According to PBE+D3(BJ), ordered In0.25Ga0.75Te0.125Se0.875 (P3m1) has a lattice constant a of 3.875 Å and a lattice constant c of 32.41 Å. According to CHGNet 0.3.0+D3(BJ) (machine-learned potential), MoSeS (molybdenum sulfide selenide) (Pm) has a volume of 18.5 Å³/atom. At the vdW-DF level, the (11-20) surface of AgCuAl2 (R3m) (8.6 Å film) shows a density of states within about 0.2 eV of the Fermi level of 0.363 states/eV per atom. When bulk WS2 (P63/mmc) is measured, the smallest direct gap is 1.98 eV (300 K, A exciton transition energy, exciton binding not added). At the HSE06@PBE level, a sheet of WS2 (P63/mmc) (2 layers) shows a calculated smallest direct gap of 2.418 eV. According to r²SCAN, the (11-20) surface plane of AlBi2O6Ti (R-3) (slab thickness = 11.1 Å) has a surface energy of 0.34 J/m2. At the r²SCAN level, the (001) surface plane of BiSn (Cmce) (slab thickness = 13.0 Å) shows a work function of 4.10 eV. According to r²SCAN, Ca substituting for Sc (site 2 of 2) in Sc4Y3N7 (C2/m) (12.5% Ca) has a calculated widest gap near the Fermi level of 0.631 eV and a calculated gap between filled and empty levels of 0.000 eV. At the GGA-PBE level, Cd2V2O7 (cadmium pyrovanadate) (C2/m) shows a shortest distance between two atoms of 1.709 Å.